{"compound": "Co₂Al₃", "space_group": "I4/mmm", "method": "PET-OMat-S (machine-learned potential)", "elastic constant C44 [GPa]": 122.5, "Poisson's ratio (Hill average)": 0.297, "longitudinal speed of sound in a polycrystal [km/s]": 6.649, "transverse speed of sound in a polycrystal [km/s]": 3.571, "elastic Debye temperature [K]": 512.6}
{"compound": "SnCdSeTe", "space_group": "Pmc2₁", "system": "on the lattice of SnGeSeTe", "method": "rVV10", "mean distance to the nearest neighbour [Å]": 2.839, "mean distance from the Cd site to its 3 nearest neighbours [Å]": 2.832}